{"formula": "ScCoSi", "sg": "Pnma, orthorhombic", "case": "-0.75% uniaxial deformation along [100]", "xc": "PBEsol", "maximum distance from Sc to its first-shell neighbors [Å]": 3.285, "average Poisson strain [%]": 0.230}